Computed values

With r²SCAN+rVV10, we obtain for the band of the C-C stretch of CH3 bonded to C (one mode per cell) at the reacting site after the step O-MoCl4* + BEt3 → O-MoEtCl3* + BEt2Cl (earlier: MoCl5 binds at O-H and loses Cl as HCl) on hydroxylated (101) face of α-cristobalite SiO2 with 4.9 OH nm⁻² present as single silanols (computational cell 1.6 nm² in area) (remark: the product may have lower forms) a mean length of the bonds involved in the stretch of 1.524 Å and an interatomic force constant along the bond axis, from the Cartesian Hessian of 16.9 eV/Å².